DFT results

RbTl2F7 (space group Cmmm), (100) surface, 6.9 Å film / HSE06 / ionisation energy 9.7 eV
(010) AgHgSI surface (space group P2₁2₁2₁), 11.3 Å film / TASK / ionisation energy 6.0 eV
(112̄0) NaICl₂ surface (space group P6₃/mmc), 10.9 Å film / HSE06 / ionisation energy 6.6 eV
Ga2O3 (space group Pbcn), (100) surface, 11.0 Å film / GGA-PBEsol / ionisation energy 6.6 eV
(110) Ba₂LaRhO₆ surface (space group Fm3̄m), 6.0 Å film / HSE06 / ionisation energy 4.5 eV
(110) Sr₂RuH₆ surface (space group Fm3̄m), 8.0 Å film / LDA / ionisation energy 3.9 eV
ZrPt₄S₅Se₅ (space group Cm), sheet, 1 layer / SCAN+rVV10 (remark: doubtful) / ionisation energy 6.0 eV
(010) Yb₂OS₂ surface (space group P2₁/c), 10.0 Å film / r²SCAN (remark: 4f levels left out) / ionisation energy 6.1 eV
(101) Ba₃Lu₂O₆ surface (space group I4/mmm), 4.2 Å film / EV93 / ionisation energy 3.6 eV
Mo5S6Se4 (space group Cm), sheet, 1 layer / r²SCAN+D3(BJ)-ATM / ionisation energy 5.9 eV
(100) KAgSe surface (space group P4/nmm), 8.9 Å film / TM / ionisation energy 3.5 eV
(100) AgZnVO₄ surface (space group I4̄), 10.1 Å film / PBEsol+U / ionisation energy 6.7 eV
(100) rubidium calcium trifluoride surface (space group P4/mbm), 12.5 Å film / HISS / ionisation energy 9.6 eV
(010) LaTaN₂O surface (space group Pbcm), 5.6 Å film / HSE06 / ionisation energy 5.0 eV
InBiS2 (space group C2/m), (010) surface, 5.6 Å film / r²SCAN+SOC / ionisation energy 5.4 eV
PbCdBr₂I₂ (space group C2/m), sheet, 4 layers / r²SCAN+D3(BJ) / ionisation energy 6.7 eV